Simulation summary

crystal; space group; theory; remark; formation energy from the elements [eV per atom]; experimental value
tetragonal Hf3Cr2C2N3; I4mm; DFT (r2SCAN); -; -1.2; -
hexagonal chromium mononitride; P6_3/mmc; TPSS; doubtful: it includes the strain energy of another functional's geometry; -0.5; CrN (Fm-3m): formation enthalpy -28.3 kcal/mol (298 K)
orthorhombic Ba7Ga3O2; Cmmm; SevenNet-l3i5 (machine-learned potential); -; -1.0; -
hexagonal Nb4Co3; P6/mmm; RPA@r2SCAN; -; -0.1; -